Computed values

Within hybrid DFT (HSE06), ordered Mg0.25Zn0.75Te0.75Se0.25 in Amm2, no. 38 is found to have a reciprocal of the direction-averaged inverse hole effective mass of 0.331 m_e, a G_VRH of 20.68 GPa, a Young's modulus (Voigt–Reuss–Hill average) of 54.01 GPa, a maximum phonon frequency at Γ (simulation cell) of 295.6 cm⁻¹, a νH of 0.306 and a longitudinal sound velocity vl (polycrystalline) of 3.867 km s⁻¹. Within MS-PBEl, Ba4PTe2I in I4/mmm, no. 139 is found to have a reciprocal of the direction-averaged inverse hole effective mass of 0.696 m_e.